An O atom (bonded to 1 In and 3 Zn; 2.90 Å from the defect) at an O vacancy holding one H (charge -1; as H on metal; the missing O was bonded to 4 Zn; nearest metals Zn at 1.9 Å, Zn at 1.9 Å, Zn at 2.0 Å, Zn at 2.5 Å and In at 3.0 Å) in amorphous In-Zn-O with In:Zn = 1:5 was studied in HSE06 on r2SCAN geometries (remark: such values missed their lab check; a learned potential made the glass; it may ionize in a larger cell; metals trap two of the electrons, and in HSE06 such forms are almost never as stable as charge +1), where its electric quadrupole coupling constant C_Q of the O-17 nucleus equals 3.46 MHz.
Within HSE06 ΔSCF on r2SCAN geometries, an In atom (with a share of the trapped electrons; neighbours O at 2.14, 2.21 and 2.25 Å; nearest metal Zn at 2.72 Å; 1.44 Å from the defect) at an O vacancy with one H 2.1 Å away (charge -1; as H on metal; the missing O was bonded to 2 In and 2 Zn; the metals nearest to the vacant site are In at 1.4 Å, Zn at 2.2 Å, Zn at 2.6 Å, Zn at 2.7 Å and In at 2.7 Å) in amorphous phase of In-Ga-Zn-O with 5:1:6 cation stoichiometry (remark: not checked against measurements; a learned potential made the glass; the structure isn't a minimum in HSE06; it may ionize in a larger cell; metals trap two of the electrons, and in HSE06 such forms are almost never as stable as charge +1; without the cell's charged background, about 0.2 eV higher per unit of positive charge) is found to have a ΔBE(In 3d) relative to the In mean in the defect-free film of -0.51 eV.
Within r2SCAN+rVV10, a substrate-free Hf₀.₅Zr₀.₅O₂ film 8 cation layers thick, cut parallel to the (112) plane of the tetragonal P42/nmc crystal (bare slab biaxially strained by -1.5%, Hf and Zr on alternating cation planes, indices based on a 3.6 × 3.6 × 5.2 Å unit cell) (remark: not checked against measurements) is found to have a cation Bader charge averaged over cation layer 1 on both sides (layer 1 = outermost) of 2.60 e, a cation Bader charge averaged over cation layer 2 on both sides (layer 1 = outermost) of 2.64 e, a cation Bader charge averaged over cation layer 3 on both sides (layer 1 = outermost) of 2.68 e and a cation Bader charge averaged over cation layer 4 on both sides (layer 1 = outermost) of 2.67 e.
A C atom (bonded to 3 F and C; one of 2 alike) of intact adsorbed hexafluoroacetylacetone (enol) on amorphous Al₂O₃ bearing 7.2 fluorine atoms per square nanometer (adsorbate coverage of 0.90 per nm²) was studied in r2SCAN+rVV10 (remark: one small patch, and a learned potential made the glass; the surface is metastable, as it has a lower form), where its shortest C-F bond distance equals 1.33 Å, its maximum bond distance r_max(C–F) equals 1.34 Å, its d(C–C) equals 1.54 Å and its vertical distance above the highest heavy atom of the adsorbate-free surface equals 2.0 Å.